scalar-relativistic r2SCAN run on isolated neutral Ga–Ir diatomic system, lowest electronic state found, spin-unrestricted finished: number of spin-up minus spin-down electrons with the atoms 0.8 Å apart = 0.00, number of spin-up minus spin-down electrons with the atoms 0.9 Å apart = 0.00, number of spin-up minus spin-down electrons with the atoms 1 Å apart = 0.00, number of spin-up minus spin-down electrons with the atoms 1.1 Å apart = 0.00, number of spin-up minus spin-down electrons with the atoms 1.2 Å apart = 0.00, number of spin-up minus spin-down electrons with the atoms 1.3 Å apart = 0.00
transition-state theory on optB88-vdW//r2SCAN+rVV10 run on amorphous Al₂O₃ surface with an OH density of 7.2 nm⁻², (1-ethyl-1,4-cyclohexadiene)(ethylbenzene)ruthenium adsorbed, 1.11 nm² cell (remark: not checked against measurements; one patch of a glass that a learned potential made; the slab has a lower form) finished: Arrhenius parameter Ea of molecular desorption at 250 °C = 1.31 eV, base-10 logarithm of the rate constant for desorption of the intact molecule in s⁻¹ at 150 °C = 3.0, base-10 logarithm of the rate constant for desorption of the intact molecule in s⁻¹ at 250 °C = 6.0, base-10 logarithm of the rate constant for desorption of the intact molecule in s⁻¹ at 350 °C = 8.0, base-10 logarithm of the rate constant for desorption of the intact molecule in s⁻¹ at 450 °C = 9.4
transition-state theory on ωB97M-V//r2SCAN+rVV10 run on amorphous SiO₂ surface with an OH density of 4.1 nm⁻², butanoic acid adsorbed, 1.45 nm² cell, gas at 10 Pa (remark: not checked against measurements; one patch of a glass that a learned potential made; the slab has a lower form) finished: common logarithm of the fraction of sites occupied by the intact molecule at equilibrium at 250 °C, disregarding reactions = -2.5
PBEsol ΔSCF on r2SCAN+rVV10 geometries run on pristine NiSi(010) in the Pnma setting with b as the smallest lattice parameter, F atom (bonded to Si of the surface) of reacted BF3 (split into BF2 (on Si) and F (on Si)), coverage 0.89 per nm² (remark: its lab check passed, but had no case like this; the thin slab distorts; the surface is metastable, as it has a lower form; other products may be lower) finished: F 1s core-level binding energy relative to EF (calibrated against one experimental peak) = 685.04 eV
LDA run on antipolar Pbca-ZrO₂ with 6.25% of the host cations replaced by cerium, clamped to the polar phase's (111) plane at +2% biaxial strain, in its own lowest orientation, one quasi-random Zr30Ce2O64 cell (remark: not checked against measurements) finished: min(apc, bpc, cpc) = 5.072 angstrom, intermediate axis length of the pseudocubic unit cell = 5.091 angstrom, longest edge of the pseudocubic cell = 5.263 angstrom
ωB97X-D3(BJ) run on gaseous Ga(NCO)2⁻, singlet, anion of: bis(isocyanato)gallium finished: distance between the central Ga atom and a coordinating N atom = 2.021 angstrom, angle N-Ga-N = 93 °
r2SCAN+rVV10 run on methyl-terminated OSG (SiCOH) with Me/Si ≈ 0.67 (Si₂₇C₁₈O₄₅H₅₄ cell), reaction Si-O + H2O → Si-OH + H-O of one molecule with one Si-O bond, at one 1.61 Å bond picked for a low transition state, with the attacked Si bonded to 4 O, and the leaving O to 2 Si at an angle of 133° to the bond (remark: the glass is a bond-switching model) finished: zero-point contribution to the precursor-state energy (referenced to the gas-phase molecule and pristine glass) = 0.09 eV, ZPE correction to the TS energy (relative to the gas-phase molecule and the empty glass) = 0.01 eV, ZPE correction to the reaction energy (from the gas-phase molecule and pristine glass) = 0.10 eV
CCSD(T)//ωB97X-D3(BJ) run on dissociative (e,2e) reaction of gas-phase SiClI₂ leading to neutral SiI₂ and the Cl⁺ ion (remark: not checked against measurements) finished: thermodynamic threshold (T = 0 K) = 15.78 eV
LAK + Boltzmann transport with a constant mean free path run on oP10-chromium tetraboride, r2SCAN structure, axes c < a < b (remark: the same calculation in r2SCAN missed its lab check; so anisotropic that a polycrystal's value can lie far from the mean) finished: apparent charge-carrier density from the modulus of the mean Hall constant at 295 K = 0.786 ×10²² cm⁻³, Hall mobility per nm of mean free path at 295 K = 1.79 cm² V⁻¹ s⁻¹
ωB97X-D3(BJ) run on intermediate minimum on the potential energy surface for the gas-phase ligand exchange Co(CH₂CHCH₂)(CO)₃ + Al(CH₃)₂Cl → CoCl(CO)₃ + Al(CH₂CHCH₂)(CH₃)₂, singlet, with both the old and the new bonds finished: Co–C distance (bond broken in the reaction) = 2.05 angstrom, Co–C Mayer BO (bond cleaved in the reaction) = 0.88, Al–Cl distance (bond broken in the reaction) = 2.21 angstrom, Al–Cl Mayer BO (bond cleaved in the reaction) = 0.81, Co–Cl distance (bond formed in the reaction) = 2.42 angstrom, Mayer bond index of the Co-Cl bond that the reaction creates = 0.40
HSE06 ΔSCF on r2SCAN geometries run on amorphous InGaZnO4, O atom (neighbours Ga at 1.89 Å (which has 4 O), Zn at 1.98 Å (4 O), Zn at 2.07 Å (4 O), In at 2.24 Å (5 O); 3.23 Å from the defect) at an O vacancy (charge +2; the missing O was bonded to 1 In, 1 Ga and 1 Zn; nearest metals Zn at 2.0 Å, Ga at 2.3 Å, In at 2.5 Å, Ga at 3.1 Å and Ga at 3.3 Å) (remark: not checked against measurements; a learned potential made the glass; without the cell's charged background, about 0.2 eV higher per unit of positive charge) finished: O 1s core-level binding energy shift relative to the O average in the defect-free film = 0.81 eV
r2SCAN+rVV10 with PBEsol's Born charges and ε∞ run on perovskite SrTiO₃ supercell of 4 formula units with 1 Ti replaced by Mg and another 2 by Ta, lowest arrangement found, stress-free, space group P-1, pseudocubic axes a ≤ b ≤ c, single domain at 0 K and fixed strain (remark: this method missed its lab check; functionals disagree over twofold along one direction; its symmetry isn't settled; omits the quantum motion that keeps real SrTiO3 non-polar) finished: lowest principal value of the static dielectric constant κ = 130, intermediate principal component of the diagonalized static dielectric tensor = 186, largest principal component of the total (electronic + ionic) static dielectric tensor = 209
ωB97X-D3(BJ) run on gaseous Rh(OMe)2, name: dimethoxorhodium finished: Rh Hirshfeld charge = 0.38 e, Hirshfeld q(OMe) per ligand = -0.19 e, Hirshfeld spin population on the Rh atom = 0.77, net Hirshfeld spin per methoxy fragment = 0.12
r2SCAN+rVV10 run on wurtzite AlN with Zn on 8.33% of the cation sites and Si on 8.33% of the cation sites, (0001) film at 0% biaxial strain, one quasi-random Al40Zn4Si4N48 cell finished: volume per cation = 20.77 Å3, c/a = 1.609, ū (cell-averaged internal parameter) = 0.3806, (σxx + σyy)/2 with z along the plane normal, tensile positive = -0.1 GPa
r2SCAN run on baddeleyite (zirconium dioxide), interstitial Fe (remark: this charge state isn't settled) finished: nearest-neighbour Fe–O distance, charge state +2 = 1.87 angstrom
r2SCAN run on an O vacancy near the interface of amorphous Al2O3 on amorphous InGa3Zn2O8, 1.1 Å into the amorphous InGa3Zn2O8 from interface 1, at a site bonded to 2 Ga + 1 In, Fermi level at the VBM of amorphous InGa3Zn2O8, against O2 molecules (remark: one site in one model; not checked against measurements) finished: E_form(q = 0) = 4.29 eV
B2GP-PLYP-D3(BJ)//ωB97X-D3(BJ) run on gaseous TaCl2Br⁻, quartet, anion of: bromodichlorotantalum finished: electronic spin-state splitting E_doublet − E_quartet = 0.14 eV
LAK on r2SCAN geometries run on amorphous ternary oxide containing indium and gallium in a mole ratio of 2 to 1, O vacancy (charge +1; the missing O was bonded to 1 In and 2 Ga; nearest metals Ga at 2.0 Å, In at 2.1 Å, Ga at 2.6 Å, Ga at 2.9 Å and In at 3.6 Å) (remark: not checked against measurements; a learned potential made the glass; the structure isn't a minimum in HSE06; it may ionize in a larger cell; this form is never the stable one in HSE06) finished: standard deviation of the full EPR spectrum due to In, Ga and H hyperfine splittings = 241.9 mT, standard deviation of the complete electron paramagnetic resonance line shape from hyperfine coupling to all indium, gallium and hydrogen nuclei but the single largest contributor = 60.9 mT, PR_spin (fraction of cell, ≈180 atoms) = 0.083
transition-state theory on rev-vdW-DF2//r2SCAN+rVV10 run on clean Cu(111) surface, reaction [C6H6N]* + HfCpCl3 → Cl* + [C6H6N]Hf(C5H5)Cl2 (HfCpCl3 = trichloro(cyclopentadienyl)hafnium) at a full inhibitor layer of aniline (bound by aniline → C6H6N* + ½ H2; 5.4 per nm²), less one molecule per cell,, 1.48 nm² cell, gas at 10 Pa (remark: not checked against measurements; a lower path may exist; with estimated vibrations) finished: log10[k(250 °C)/s⁻¹] for the adsorbed precursor state reacting = -14.5
r2SCAN run on Cu segregant at the O-terminated Rh(111)/SiO₂(0001) coincidence interface (SiO₂ as α-quartz), most stable site, one solute atom per 0.81 nm², matched at 13:4 surface cells, rotated by 13.9°, SiO2 strained by -1.5% and -1.5% (remark: an idealized interface, with no sites tried inside the SiO2) finished: shortest Cu-Rh distance from the solute = 2.61 angstrom, shortest Cu-O distance from the solute = 3.01 angstrom, shortest Cu-Si distance from the solute = 3.42 angstrom, atoms-in-molecules (AIM) charge of the Cu solute atom = 0.28 e, V_Vor(Cu solute) = 15.9 Å3
PBEsol run on monoclinic P21/c ZrO₂ doped with 12.5% Ti on the cation sites, clamped to the polar phase's (001) plane at 0% biaxial strain, in its own lowest orientation, one quasi-random Zr28Ti4O64 cell (remark: not checked against measurements) finished: min(apc, bpc, cpc) = 5.007 angstrom, intermediate axis length of the pseudocubic unit cell = 5.241 angstrom, longest edge of the pseudocubic cell = 5.246 angstrom
r2SCAN + T-matrix and Boltzmann transport run on boron nitride [#216], As incorporated on the N sublattice, neutral, 1e20 defects/cm³ (remark: this method missed its lab check) finished: κL (300 K, boundary MFP 20 nm) = 54.8 W/(m K), κL (300 K, boundary MFP 100 nm) = 128 W/(m K), κL (300 K, boundary MFP 1000 nm) = 215 W/(m K)
rev-vdW-DF2 run on SiHCl_ads → SiH_ads + Cl_ads on silicon-terminated tetragonal MoSi₂(112) (remark: this method missed its lab check) finished: activation energy from the adsorbed reactant = 0.25 eV
ωB97M-V/SMD//B3LYP-D4 run on second transition state in the aqueous cleavage of the Ge-O bond of Ge(OH)3-OGe(OH)3 (a cluster model of GeO2) by NH2OH (by its O), 3 further explicit waters, etchant at 1 mol/L, associative path; at this point: H transfer finished: WBI of the Ge–O bond to the leaving group = 0.43, IAO-derived charge of the germanium center = 1.71 e, IAO charge on the leaving O = -0.87 e
HISS run on a Ge dangling bond (backed by two Ge and one O) near the interface of Al2O3 on Ge(001), 0.2 Å into the Ge from interface 2, the lower (001) face of Ge against Al2O3 (remark: one site in one model; the same calculation in HSE06 failed its lab check on Si and SiC) finished: Hubbard U of the defect level, U_eff, with q = 0 as the middle charge state = -0.06 eV
optB88-vdW on rev-vdW-DF2 geometries run on bare monoclinic HfO2(-111), ordered monolayer of the phosphonic acid C11H26NO3P (R-PO(OH)2 → RPO3H* + H*, R = 11-aminoundecyl, H* on a surface anion), 4.58 molecules per nm², 2 per cell (remark: this kind of calculation missed its lab check; such changes were mostly too negative; a proton has passed between the heads, so the equation gives their average form) finished: work function shift relative to the uncoated surface, from the vacuum potential step in the absence of band bending = -1.84 eV
harmonic transition-state theory on RPBE//rev-vdW-DF2 run on the reaction Zn(C2H5)2Cl* → Zn(C2H5)Cl* + C2H5* on Ru(0001) (remark: a reactant or product has no intact minimum; further bonds break past the saddle) finished: log10 kf(200 °C) in s⁻¹ = 13.0, log10 kf(300 °C) in s⁻¹ = 13.1, log10 kf(400 °C) in s⁻¹ = 13.1
ωB97M-V//PBE0-D3(BJ) run on gas-phase reaction MgCpBr → MgCp + Br (remark: not checked against measurements) finished: bond dissociation energy at 298 K (as an enthalpy) = 416.0 kJ/mol, reaction Gibbs energy, ΔrG, at T = 298 K and p = 1 bar = 379 kJ/mol, reaction Gibbs energy, ΔrG, at T = 500 K and p = 1 bar = 352 kJ/mol, reaction Gibbs energy, ΔrG, at T = 700 K and p = 1 bar = 325 kJ/mol
rev-vdW-DF2 run on surface reaction CHCHCHCHC(ads) + O(ads) → CHCCHCHC(ads) + OH(ads) on W(110) finished: transition-state C–H bond length for the bond being broken = 1.69 angstrom, H–O distance in the transition state, forming bond = 1.32 angstrom, magnitude of the imaginary frequency at the transition state in the rigid-slab approximation = 1526 1/cm, net Bader charge of the adsorbate at the transition state = -2.95 e, ZPE(TS) − ZPE(reactant state) = -0.16 eV
scalar-relativistic LDA run on isolated neutral Zr–Cs diatomic system, lowest electronic state found, relative to the separate atoms (remark: not checked against measurements) finished: energy relative to the separated atoms at R = 1.4 Å = 60.59 eV, energy relative to the separated atoms at R = 1.5 Å = 41.32 eV, energy relative to the separated atoms at R = 1.6 Å = 28.19 eV, energy relative to the separated atoms at R = 1.8 Å = 12.51 eV, energy relative to the separated atoms at R = 2 Å = 4.963 eV, energy relative to the separated atoms at R = 2.2 Å = 1.463 eV
ωB97X-D3(BJ) run on gas-phase insertion MoH2Cp2 + SiH2 → MoH(SiH3)Cp2 finished: reaction entropy change ΔS at 298 K and a pressure of 1 bar = -160.6 J/(mol K), ΔZPVE from reactants to products = 17.6 kJ/mol
one-shot HSE06 on r2SCAN+rVV10 orbitals and geometries run on a free-standing (100) film of 2 cation layers cut from monoclinic (P21/c) Hf0.5Zr0.5O2, Hf and Zr in alternate planes, bare (remark: not checked against measurements; the k-mesh can miss a band edge) finished: E_vac − E_VBM averaged over both surfaces = 8.36 eV, mean of the top- and bottom-surface EAs = 3.21 eV, theoretical energy gap (counting any surface states) = 5.16 eV